Computed values

Task: estimate the EAM (force field) result for TiAg (Imma).
Answer: energy relative to the R-3m order 14.44 meV/atom